TiCo₈ [I4/mmm, No. 139] by r2SCAN meta-GGA (remark: doubtful) → density of states N(E) averaged over approximately EF ± 0.2 eV 0.712 states/eV per atom, spin polarisation near the Fermi level -67.84 %, highest spin magnetic moment among all atomic sites 1.778 μB
vanadium mononitride (VN) [I4₁md, No. 109], (110) facet, thickness t = 4.7 Å by HISS → theoretical minimum direct energy gap 1.417 eV
Ga2Sn2Bi [I4/mmm], neutral Ga interstitial, 25-atom cell, from the pure elements by DFT (PBEsol) → formation energy E_f 0.02 eV
Ti₅AlPb₂ [I4/mcm, No. 140], (101) facet, thickness t = 11.6 Å by WC → density of states N(E) averaged over approximately EF ± 0.2 eV 1.299 states/eV per atom
CdHg₂STe₂ [Imm2, No. 44], Ga_{Hg} center (next to 4 Te), 1-in-10 replacement by HSE06 hybrid DFT (remark: doubtful: it includes the strain energy of another functional's geometry) → substitution energy E_sub 0.23 eV
MnCoPd₃Ni₃ [P4mm, No. 99], vanadium incorporated on the Mn sublattice, 1-in-4 replacement by DFT (PBEsol) → density of states N(E) averaged over approximately EF ± 0.4 eV 1.211 states/eV per atom, spin polarisation near the Fermi level -44.58 %, total spin magnetic moment of the cell 26.89 μB, highest spin magnetic moment among all atomic sites 3.445 μB
V2MoCr [Fm-3m], neutral V vacancy, 32-atom cell by r2SCAN meta-GGA → density of states N(E) averaged over approximately EF ± 0.4 eV 0.934 states/eV per atom
ScTi₃In₃ [P6₃/m, No. 176], (0001) facet, thickness t = 11.7 Å by HSE06 hybrid DFT → work function Φ 4.05 eV
UNi₂P₂ [I4/mmm, No. 139], Zn_{Ni} center, 1-in-10 replacement by HSE06 hybrid DFT → density of states N(E) averaged over approximately EF ± 0.4 eV 0.401 states/eV per atom, spin polarisation near the Fermi level 1.67 %, total spin magnetic moment of the cell 12.74 μB, highest spin magnetic moment among all atomic sites 1.992 μB
HfSnTe₄ [Cmc2₁, No. 36], Bi_{Te} center (site 4 of 4), 1-in-24 replacement by r2SCAN+D3(BJ) → substitution energy E_sub 0.94 eV
TiFeCuAl [F4̄3m, No. 216], (110) facet, thickness t = 16.6 Å by DFT (PBEsol) → work function Φ 4.41 eV
HgNO₃I [Pnma, No. 62] by HSE06+D3(BJ) → theoretical largest gap near EF 3.691 eV, theoretical HOMO-LUMO gap 3.691 eV
RhCu₃Al₆ [P3m1, No. 156], (112̄0) facet, thickness t = 8.3 Å by SG4 → work function Φ 4.58 eV
MgPb₃S₄ [R3̄m, No. 166] by r2SCAN meta-GGA → hole effective mass (harmonic mean over directions) 0.214 m₀
BaGa3Al [I4mm], (100) surface, 13.6 Å film by MACE-MPA-0 (machine-learned potential) → surface formation energy 0.61 J/m^2
Mn₂FeAl [F4̄3m, No. 216], Al_{Mn}⁰ center (next to 4 Fe and 4 Mn), supercell size: 32 atoms, reference: pure elements by r2SCAN meta-GGA → formation energy E_f -1.16 eV